Calculated properties

Compound; Space group; Case; Method; Remark; Result; experimental value
tetragonal MnV2O4; I41/amd, no. 141; substitutional copper on the manganese site (Cu_Mn), 1 in 4; HSE06; not the ground state; "net spin magnetic moment per cell 30 μ_B; largest atomic spin magnetic moment 4.532 μ_B"; -
Sr3In2P4 (001) surface; Pnnm, no. 58; 4.3 Å film; PBEsol; -; specific surface energy 0.78 J m-2; -
Li2TaO3; C2/m; (010) surface, 8.8 Å film; WC; -; electron affinity (EA) 2.81 eV; -
ordered Mg0.25Cd0.75Te; P-43m, no. 215; -; r2SCAN; -; "directionally averaged hole effective mass (harmonic mean) 0.276 m₀; Voigt–Reuss–Hill shear modulus 13.96 GPa; Young's modulus (Voigt–Reuss–Hill average) 37.49 GPa; single-crystal elastic constant C11 51.06 GPa; single-crystal elastic constant C12 34.24 GPa; single-crystal elastic constant C44 19.60 GPa"; -
KScSe2 (11-20) surface; R-3m, no. 166; 5.9 Å film; LDA; -; ionisation energy 4.53 eV; -
wolframite-type MgMoO4 (001) surface; -; 9.8 Å film; r2SCAN+rVV10; -; electron affinity (EA) 4.88 eV; -
Ga2Al3N2P3; P1, no. 1; neutral gallium vacancy (V_Ga) (next to 3 N and 1 P), 30-atom cell; r2SCAN+rVV10; doubtful: the moment doesn't fit the electron count, so bands are partly filled on this k-mesh; "net spin magnetic moment per cell 1.776 μ_B; largest atomic spin magnetic moment 0.300 μ_B"; -
YAgHfS4; Imma, no. 74; -; r2SCAN; -; "unit cell dimension a 7.558 angstrom; unit-cell edge length b 7.888 angstrom; c-axis length 11.01 angstrom"; -
Mg3Ge2; P43212, no. 96; -; LDA; -; electronic DOS in a window of about ±0.4 eV centered on the Fermi energy 0.311 states/eV per atom; -
perovskite SrSnO3 (001) surface; Pnma, no. 62; 8.6 Å film; r2SCAN; -; specific surface energy 1.41 J m-2; -
La3Bi2S; P-3m1, no. 164; -; HSE06; doubtful: it includes the strain energy of another functional's geometry; heat of formation -1.61 eV per atom; -
CsAlSe2 (110) surface; Ama2, no. 40; 8.3 Å film; N12-SX; doubtful: it includes the strain energy of another functional's geometry; specific surface energy 0.43 J m-2; -
PdAgS4 (010) surface; P2/c, no. 13; 3.9 Å film; r2SCAN; -; work function Φ 5.31 eV; -
rock-salt KBr (001) surface; Fm-3m, no. 225; 9.8 Å film; GW (G0W0@r2SCAN); doubtful; calculated direct gap Eg,dir 7.561 eV; bulk KBr (rock-salt, Fm-3m): band gap 7.5 eV (approximate)
A15 Mo3Sn; Pm-3n, no. 223; substitutional aluminum on the molybdenum site (Al_Mo), 1 in 24; PBEsol; -; ΔE_sub 0.47 eV; -
Pd16Se7; I-43m, no. 217; substitutional platinum on the palladium site (Pt_Pd) (6-fold site), 1 in 32; r2SCAN+rVV10; -; electronic DOS in a window of about ±0.4 eV centered on the Fermi energy 0.566 states/eV per atom; -
YRhPdIn (110) surface; F-43m, no. 216; 4.7 Å film; PBEsol; -; electronic DOS in a window of about ±0.2 eV centered on the Fermi energy 0.497 states/eV per atom; -
CuRhSiS4; Imma, no. 74; neutral rhodium vacancy (V_Rh), 56-atom cell, from the pure elements; HSE06; doubtful: it includes the strain energy of another functional's geometry; energy of formation 5.89 eV; -
VRh2Ga (100) surface; I4/mmm, no. 139; 5.9 Å film; HISS; -; calculated energy gap 0.00 eV; -
ordered Mg0.5Cd1.5Ge; Pn-3m, no. 224; -; r2SCAN; -; "electronic DOS in a window of about ±0.4 eV centered on the Fermi energy 0.165 states/eV per atom; Mg2Ge–Cd2Ge mixing energy (Fm-3m endmembers as reference) -2.885 meV atom⁻¹"; -
Ca5Bi3O; Fmmm; Ge substituting for Bi (9-fold site), 1 in 12; HSE06; -; electronic DOS in a window of about ±0.4 eV centered on the Fermi energy 0.100 states/eV per atom; -
NaPrO2; I41/amd; -; r2SCAN-L; -; volume per atom 15.2 Å^3/atom; -
Ga2BN3; Amm2, no. 38; -; HSE06; -; calculated energy gap 3.70 eV; -
Ca2Mg3Ag (10-10) surface; P63/mmc, no. 194; 15.8 Å film; r2SCAN; -; "average nearest-neighbor distance ⟨dNN⟩ 3.126 angstrom; extent of the slab's atomic coordinates along the surface normal 14.17 angstrom; minimum distance between any two atoms 2.939 angstrom"; -